Calculations on beta-KrF$_2$ (P = 2 GPa) with DD-r2SCANH yield a computed band gap of 7.54 eV.
With SevenNet-0 (machine-learned potential), we obtain for tetragonal Mo$_{10}$CuAgAl$_4$ intermetallic (I$\bar{4}$2m, no. 121) (remark: without LO-TO splitting) a top optical phonon of 309 cm⁻¹.
With r²SCAN, we obtain for Ga4AlP2As3 (Imm2) (+2.4% biaxial strain in the (010) plane) a computed band gap of 1.16 eV.
With rVV10, we obtain for C10H12N4O5Se (P1) (remark: without LO-TO splitting) a top optical phonon of 3441 cm⁻¹.
With BEEF-vdW, we obtain for powellite (CaMoO$_4$) (biaxially strained by +0.8% in the (100) plane) a mean electron mass of 2.56 electron masses.
Calculations on trigonal Te (P3$_1$21, no. 152) with DFT-LDA yield a lowest optical phonon at the zone centre (negative if imaginary) of 81.36 cm⁻¹.
Calculations on rhombohedral Ga$_4$Al$_2$N$_3$AsP$_2$ (R3, no. 146) (biaxially strained by +0.8% in the (0001) plane) with r²SCAN yield a volume of 15.8 Å³ per atom.
Calculations on CaLa2TiP4 (P2/m) (on the lattice of CaY2TiP4) with HSE yield a density of states within about 0.2 eV of the Fermi level of 0.111 states/eV per atom.